Calculated properties

amorphous In-Ga-Zn-O (In:Ga:Zn = 3:1:1), In atom (bonded to 5 O; 2.69 Å from the defect) at interstitial H (charge -1; as a hydroxyl; nearest metals Ga at 2.5 Å, In at 2.7 Å, In at 3.0 Å, In at 3.0 Å and In at 3.3 Å) by DFT (r2SCAN) (remark: such values missed their lab check, which had only other elements; a learned potential made the glass; it may ionize in a larger cell; metals trap two of the electrons, and in HSE06 such forms are almost never as stable as charge +1; includes a lasting rearrangement of the glass) → ¹¹⁵In quadrupolar coupling constant C_Q -242 MHz, EFG asymmetry parameter η 0.28
amorphous In-Ga-Zn-O (In:Ga:Zn = 2:1:1), In atom (bonded to 6 O at 2.12 to 2.41 Å), melt-quench model no. 4, without defects by DFT (r2SCAN) (remark: such values missed their lab check, which had only other elements; a learned potential made the glass; the sign means little, as η is near 1) → ¹¹⁵In quadrupolar coupling constant C_Q 133 MHz, EFG asymmetry parameter η 0.95
amorphous In-Ga-Zn-O (In:Ga:Zn = 1:1:2), In atom (bonded to 5 O and 1 H; to 5 O without the defect; 1.90 Å from the defect) at interstitial H (charge -1; as H on metal; nearest metals Zn at 1.7 Å, In at 1.9 Å, Zn at 2.3 Å, Zn at 2.9 Å and Ga at 3.1 Å) by LAK on r2SCAN geometries (remark: such values missed their lab check, which had only other elements; a learned potential made the glass; usually not the lowest form at this charge; includes a lasting rearrangement of the glass) → ¹¹⁵In quadrupolar coupling constant C_Q -169 MHz
amorphous InGaZnO4 (a-InGaZnO4), In atom (bonded to 5 O and 1 H; to 6 O without the defect; 2.32 Å from the defect) at an O vacancy holding two H (charge +2; as one H on metal and a hydroxyl; the missing O was bonded to 3 In and 1 Zn; nearest metals In at 1.8 Å, Zn at 2.0 Å, In at 2.4 Å, In at 2.6 Å and Ga at 3.5 Å) by HSE06 on r2SCAN geometries (remark: such values missed their lab check, which had only other elements; a learned potential made the glass; includes a lasting rearrangement of the glass) → ¹¹⁵In quadrupolar coupling constant C_Q -207 MHz